Computed values

According to r2SCAN, Ti5Si3O [P63/mcm] has a volume of 13.5 Å³ per atom.
At the r2SCAN+rVV10 level, Cs2MoI3Br3 [Amm2] shows a net moment of 0.00 μB per atom.
According to HSE06, LuBi(BO3)2 [P21/m] has a theoretical band gap of 4.93 eV.
At the HSE06 level, orthorhombic RbLuZnSe3 [Cmcm, No. 63] shows a theoretical band gap of 3.13 eV.